Calculated properties

With DFT (PBE), we obtain for Pb incorporated on the Ge sublattice (site 3 of 3) in ZrCo$_{6}$Ge$_{6}$ in P$\bar{3}$1m, #162 (site fraction 1/18) a N(E) within ~0.4 eV of E$_{F}$ of 0.774 states/eV per atom. With DFT (PBEsol), we obtain for B incorporated on the C sublattice (site 1 of 2) in HfZr$_{4}$C$_{2}$N$_{3}$ in Cm, #8 (site fraction 1/6) (remark: doubtful: the average over energy may be far from the value at the Fermi level itself, and can even change the other way) a N(E) within ~0.4 eV of E$_{F}$ of 0.255 states/eV per atom. With DFT (PBEsol), we obtain for N incorporated on the O sublattice (site 3 of 3) in BaSrNb$_{2}$O$_{6}$ in P4/mmm, #123 (doped with 8.33% nitrogen) a N(E) within ~0.4 eV of E$_{F}$ of 0.215 states/eV per atom. With PBE+U, we obtain for rock-salt EuS a N(E) within ~0.4 eV of E$_{F}$ of 0.157 states/eV per atom, a spin polarisation in the vicinity of the Fermi level of 89.24 % and a highest spin magnetic moment among all atomic sites of 6.842 μ_B. With DFT (PBE), we obtain for Ni$_{5}$Zn$_{2}$Al$_{3}$ in P4/mmm, #123 a N(E) within ~0.4 eV of E$_{F}$ of 0.487 states/eV per atom. Calculations on Mg6LuSc in P-6m2 with DFT (PBEsol) yield a N(E) within ~0.4 eV of E$_{F}$ of 0.764 states/eV per atom. Calculations on neutral Al on the Zr site (15-fold site) in Zr$_{3}$AlN in Cmcm, #63 (30 atoms per supercell) with DFT (PBE) yield a N(E) within ~0.4 eV of E$_{F}$ of 0.600 states/eV per atom. With DFT-LDA, we obtain for neutral Si on the Ge site (next to 1 Ir, 5 Ni and 2 Si) in IrNi$_{7}$Ge$_{2}$Si$_{6}$ in Pm, #6 (32 atoms per supercell) a N(E) within ~0.4 eV of E$_{F}$ of 0.299 states/eV per atom. Calculations on Mn substituting for Ta in VTaC2 in I41/amd (1 in 8) with DFT (PBEsol) yield a N(E) within ~0.4 eV of E$_{F}$ of 0.514 states/eV per atom, a spin polarisation in the vicinity of the Fermi level of 2.22 %, a net μ$_{spin}$ per cell of 2.204 μ_B and a highest spin magnetic moment among all atomic sites of 1.853 μ_B. With PW91, we obtain for Sb substituting for Pb (next to 13 Li and 1 Pb) in Li7Pb2 in Cmmm (1 in 8) a N(E) within ~0.4 eV of E$_{F}$ of 0.223 states/eV per atom. With r2SCAN meta-GGA, we obtain for In incorporated on the Ag sublattice in WMoAgAl$_{5}$ in P4/mmm, #123 (site fraction 1/4) (remark: doubtful: the average over energy may be far from the value at the Fermi level itself, and can even change the other way) a N(E) within ~0.4 eV of E$_{F}$ of 0.253 states/eV per atom. With DFT (PBEsol), we obtain for neutral Ge on the Si site in Ge$_{2}$SiC in P$\bar{4}$m2, #115 (32 atoms per supercell) a N(E) within ~0.4 eV of E$_{F}$ of 0.099 states/eV per atom. With DFT (PBEsol), we obtain for a neutral Ta vacancy in TaWMo in I4mm, #107 (27 atoms per supercell) a N(E) within ~0.4 eV of E$_{F}$ of 0.641 states/eV per atom. With DFT (PBEsol), we obtain for a neutral Ag interstitial in LaAg$_{2}$ in Fd$\bar{3}$m, #227 (24 atoms per supercell) a N(E) within ~0.4 eV of E$_{F}$ of 0.741 states/eV per atom. With DFT (PBEsol), we obtain for V substituting for Ta in TaMoS3Te in P3m1 (1 in 4) a N(E) within ~0.4 eV of E$_{F}$ of 0.396 states/eV per atom, a spin polarisation in the vicinity of the Fermi level of -6.06 %, a net μ$_{spin}$ per cell of 0.863 μ_B and a highest spin magnetic moment among all atomic sites of 0.567 μ_B. Calculations on an ultrathin sheet of TaNb$_{3}$S$_{8}$ with DFT (PBEsol) yield a N(E) within ~0.4 eV of E$_{F}$ of 0.645 states/eV per atom and a highest Γ-point phonon frequency of the simulation cell of 384.3 cm-1. With LDA+SOC, we obtain for Sc incorporated on the Ti sublattice in a sheet of TiSe$_{2}$ (doped with 25% scandium) a N(E) within ~0.4 eV of E$_{F}$ of 0.354 states/eV per atom. With PBE+D3(BJ), we obtain for Au incorporated on the Pd sublattice in PdS$_{2}$ in Pbca, #61 (doped with 25% gold) a N(E) within ~0.4 eV of E$_{F}$ of 0.378 states/eV per atom. Calculations on Hf2Se3Te in P3m1 with PBE+D3(BJ) yield a N(E) within ~0.4 eV of E$_{F}$ of 0.397 states/eV per atom. With optB88-vdW, we obtain for Pt$_{2}$Bi$_{3}$Sb in R$\bar{3}$, #148 a N(E) within ~0.4 eV of E$_{F}$ of 0.329 states/eV per atom. Calculations on PtFeCoNi$_{5}$ in Immm, #71 with revPBE yield a N(E) within ~0.4 eV of E$_{F}$ of 1.090 states/eV per atom, a spin polarisation in the vicinity of the Fermi level of -60.00 % and a highest spin magnetic moment among all atomic sites of 2.957 μ_B. With DFT-LDA, we obtain for Ta3Se2S2 in Cm a N(E) within ~0.4 eV of E$_{F}$ of 0.465 states/eV per atom. Calculations on Heusler VFe$_{2}$Sn with DFT (PBE) (remark: not the ground state) yield a N(E) within ~0.4 eV of E$_{F}$ of 1.013 states/eV per atom, a spin polarisation in the vicinity of the Fermi level of 41.34 % and a highest spin magnetic moment among all atomic sites of 0.626 μ_B. With DFT-LDA, we obtain for AgAu$_{3}$ in P$\bar{3}$m1, #164 a N(E) within ~0.4 eV of E$_{F}$ of 0.277 states/eV per atom, a highest Γ-point phonon frequency of the simulation cell of 173.6 cm-1 and a mixing energy relative to Au and Ag in the P63/mmc structure of -24.87 meV atom⁻¹. Calculations on ScHf$_{3}$N in Cmcm, #63 with LDA (VWN) (remark: doubtful: the average over energy may be far from the value at the Fermi level itself, and can even change the other way) yield a N(E) within ~0.4 eV of E$_{F}$ of 0.655 states/eV per atom. With DFT-LDA, we obtain for B substituting for C in WMoC2 in P-3m1 (1 in 18) a N(E) within ~0.4 eV of E$_{F}$ of 0.339 states/eV per atom. Calculations on PtPdCo2Si4 in Pm with LAK yield a N(E) within ~0.4 eV of E$_{F}$ of 0.214 states/eV per atom. With r2SCAN meta-GGA, we obtain for a neutral Pb-on-As antisite (8-fold site) in Mg4PbP2As2 in P4/mmm (36-atom cell) (remark: doubtful) a N(E) within ~0.4 eV of E$_{F}$ of 0.464 states/eV per atom. With DFT (PBEsol), we obtain for a neutral W vacancy in Hf$_{3}$WC$_{4}$ in R$\bar{3}$m, #166 (32 atoms per supercell) a N(E) within ~0.4 eV of E$_{F}$ of 0.250 states/eV per atom. With GFN1-xTB (tight binding), we obtain for a neutral Ge vacancy in GeSi$_{3}$C$_{3}$Sn in P3m1, #156 (32 atoms per supercell) a N(E) within ~0.4 eV of E$_{F}$ of 0.127 states/eV per atom. Calculations on a Br_S center (next to 3 V) in hexagonal WVS4 in P-6m2, no. 187 (doped with 6.25% bromine) with r2SCAN+rVV10 yield a N(E) within ~0.4 eV of E$_{F}$ of 0.292 states/eV per atom. Calculations on P incorporated on the S sublattice in Ta$_{5}$AuS in F$\bar{4}$3m, #216 (site fraction 1/4) with rev-vdW-DF2 yield a N(E) within ~0.4 eV of E$_{F}$ of 0.582 states/eV per atom.